Ca2MgCrO6 (space group P21/c) by r2SCAN+U -> crystal density 3.90 g/cm^3, E_compound − E_competing phases 154 meV per atom
BaMgH3Br (space group Pnma) by r2SCAN0 -> magnetic moment 0.00 Bohr magnetons per atom
karelianite (vanadium trioxide), (10-14) surface plane by r2SCAN meta-GGA -> surface energy γ 1.57 J/m²
CsRbSn2I6 (space group Pmn2_1) by r2SCAN+rVV10 -> ΔEf -1.03 eV/atom
CuSiO3 (copper metasilicate) (space group C2/m), (20-1) surface plane by r2SCAN+U+rVV10 -> surface energy γ 0.13 J/m²
FeSi23O47F (space group P1) by r2SCAN meta-GGA -> bulk modulus 36 GPa
TaCoGe (space group Pnma), (210) surface plane, slab: large by RPBE -> adsorption energy of atomic chlorine at the GGA-RPBE level -1.31 eV, energy of adsorption of OH (GGA-RPBE) -0.94 eV, E_ads(Cl) − E_ads(OH) (RPBE) -0.38 eV
MnHf29N40 (space group Cm) by r2SCAN meta-GGA (remark: the magnetic order is undecided) -> max. atomic moment 2.31 μB, μ0M 0.04 T, E(lowest non-FM order) − E(FM) 0.0 meV per magnetic atom
Mg3Mn2Ti5N10 (space group Cm) by r2SCAN meta-GGA -> magnetic moment 0.00 Bohr magnetons per atom
Zn2Be3Si5N10 (space group Pc), (110) surface plane by r2SCAN meta-GGA (remark: may be polar) -> surface energy γ 2.37 J/m²
LaInSbN (space group R3m) by r2SCAN meta-GGA -> cell volume per atom 25.3 Å³/atom
KNaTa2O6 (space group Fm-3m), (211) surface plane by r2SCAN meta-GGA -> surface energy γ 1.12 J/m²
CuScHf2N4 (space group P6_3/mmc) by r2SCAN meta-GGA -> calculated bandgap energy 1.23 eV
Y2C2Te (space group C2/m) by r2SCAN+rVV10 -> ΔEf -0.95 eV/atom
LiCuO2 (space group C2/m), (100) surface by r2SCAN+U+rVV10 -> E_vac − E_VBM 6.52 eV
fluorite-type lead difluoride by r2SCAN meta-GGA -> crystal density 7.84 g/cm^3, E_compound − E_competing phases -196 meV per atom, atomization energy per atom 4.08 eV/atom [expt.: density = 7658 kg/m³ (cubic, fluorite type (C1)); PbF2 (phase not stated): cohesive energy = 3.51 eV per atom (heats of formation)]
RbBiO3 (space group R-3) by HSE06 hybrid DFT -> ΔEf -1.07 eV/atom
SnSi2O5 (space group P2_1/c), (001) surface plane by r2SCAN meta-GGA -> surface energy γ 0.36 J/m²
W3Te2Se4 (space group C2/m) by r2SCAN meta-GGA -> magnetic moment 0.00 Bohr magnetons per atom
GdSiPN4 (space group I-4), (100) surface plane by r2SCAN meta-GGA -> surface energy γ 1.99 J/m²
Ba2SrTi2O7 (space group P4/nmm), (001) surface plane by HSE06, with the vacuum from r2SCAN -> E_vac − EC (HSE06) 0.54 eV, HSE06 ionization potential of the most stable surface 3.90 eV
Hg2HfSe2 (space group P-3m1), H_i center by r2SCAN+rVV10 (remark: with one Hg atom pushed out of its site) -> effective volume of one added hydrogen atom -0.3 Å³
FeGa(AsO4)2 (space group P3_221) by r2SCAN+U -> bulk modulus 31 GPa
Li5NiCu2Sn3 (space group I-4m2), (103) surface plane by r2SCAN meta-GGA (remark: on the second side of (103), nearest to Ni) -> activation barrier Ea for dissociative adsorption of H2(g) calculated with the r2SCAN functional 0.05 eV